- Al4 In1 P1 Sb4 (space group I-4, tetragonal): r2SCAN+rVV10 theoretical width of the largest electronic gap close to EF 1.479 eV, theoretical energy gap between occupied and unoccupied states 1.479 eV
- Sr2In2O5 (space group C2/m), (100) surface, 4.8 Å film: DFT-r2SCAN electron affinity χ 2.43 eV